First-principles data

Formula  Symmetry  Method  Result
KMgBO3  P213  r2SCAN shifted to the HSE06 gap  threshold energy for direct absorption of 10 per micrometer 7.65 eV; absorption coefficient at 589 nm from direct transitions 0.00 per μm; photovoltaic efficiency limit of a 0.5 μm film from direct optical transitions 0.0 %
Ba2AlTaO6 (barium aluminum tantalate)  Fm-3m  r2SCAN shifted to the HSE06 gap  threshold energy for direct absorption of 10 per micrometer 5.69 eV; absorption coefficient at 589 nm from direct transitions 0.00 per μm; photovoltaic efficiency limit of a 0.5 μm film from direct optical transitions 0.0 %
TcOF3  P212121  r2SCAN shifted to the HSE06 gap  threshold energy for direct absorption of 10 per micrometer 1.65 eV; photovoltaic efficiency limit of a 0.5 μm film from direct optical transitions 30.7 %
double perovskite LiBa2ReO6  Fm-3m  r2SCAN shifted to the HSE06 gap  threshold energy for direct absorption of 10 per micrometer 3.85 eV; absorption coefficient at 589 nm from direct transitions 0.00 per μm; photovoltaic efficiency limit of a 0.5 μm film from direct optical transitions 1.0 %
Fr2LiCeBr6  Fm-3m  r2SCAN+U shifted to the HSE06 gap  threshold energy for direct absorption of 10 per micrometer 7.07 eV; absorption coefficient at 589 nm from direct transitions 0.00 per μm; photovoltaic efficiency limit of a 0.5 μm film from direct optical transitions 0.0 %
ErHO  F-43m  r2SCAN shifted to the HSE06 gap  threshold energy for direct absorption of 10 per micrometer 5.57 eV; absorption coefficient at 589 nm from direct transitions 0.00 per μm; photovoltaic efficiency limit of a 0.5 μm film from direct optical transitions 0.0 %
Fr2RbPuCl6  Fm-3m  r2SCAN+rVV10 shifted to the HSE06 gap  threshold energy for direct absorption of 10 per micrometer 6.28 eV; absorption coefficient at 589 nm from direct transitions 0.00 per μm; photovoltaic efficiency limit of a 0.5 μm film from direct optical transitions 0.0 %
Fr2TlVF6  R-3m  r2SCAN+U shifted to the HSE06 gap  threshold energy for direct absorption of 10 per micrometer 7.47 eV; absorption coefficient at 589 nm from direct transitions 0.00 per μm; photovoltaic efficiency limit of a 0.5 μm film from direct optical transitions 0.1 %
Cs2GaCrF6  Fm-3m  r2SCAN+U shifted to the HSE06 gap  threshold energy for direct absorption of 10 per micrometer 5.17 eV; absorption coefficient at 589 nm from direct transitions 0.00 per μm; photovoltaic efficiency limit of a 0.5 μm film from direct optical transitions 0.0 %
Cs2LiCmI6  Fm-3m  r2SCAN+rVV10 shifted to the HSE06 gap  threshold energy for direct absorption of 10 per micrometer 4.87 eV; absorption coefficient at 589 nm from direct transitions 0.00 per μm; photovoltaic efficiency limit of a 0.5 μm film from direct optical transitions 0.0 %
Ca6HfS8  Fm-3m  r2SCAN shifted to the HSE06 gap  threshold energy for direct absorption of 10 per micrometer 4.10 eV; absorption coefficient at 589 nm from direct transitions 0.00 per μm; photovoltaic efficiency limit of a 0.5 μm film from direct optical transitions 1.3 %
Cs2KIrCl6  Fm-3m  r2SCAN+rVV10 shifted to the HSE06 gap  threshold energy for direct absorption of 10 per micrometer 5.83 eV; absorption coefficient at 589 nm from direct transitions 0.00 per μm; photovoltaic efficiency limit of a 0.5 μm film from direct optical transitions 0.1 %
Na6BaBr8  Fm-3m  r2SCAN+rVV10 shifted to the HSE06 gap  threshold energy for direct absorption of 10 per micrometer 6.25 eV; absorption coefficient at 589 nm from direct transitions 0.00 per μm; photovoltaic efficiency limit of a 0.5 μm film from direct optical transitions 0.0 %
RbY3F10  Fm-3m  r2SCAN shifted to the HSE06 gap  threshold energy for direct absorption of 10 per micrometer 9.78 eV; absorption coefficient at 589 nm from direct transitions 0.00 per μm; photovoltaic efficiency limit of a 0.5 μm film from direct optical transitions 0.0 %
LiBa2PuO6  Fm-3m  r2SCAN shifted to the HSE06 gap  threshold energy for direct absorption of 10 per micrometer 3.46 eV; absorption coefficient at 589 nm from direct transitions 0.00 per μm; photovoltaic efficiency limit of a 0.5 μm film from direct optical transitions 2.0 %
FrYbCl3  Pm-3m  r2SCAN+rVV10 shifted to the HSE06 gap  threshold energy for direct absorption of 10 per micrometer 3.60 eV; absorption coefficient at 589 nm from direct transitions 0.00 per μm; photovoltaic efficiency limit of a 0.5 μm film from direct optical transitions 2.4 %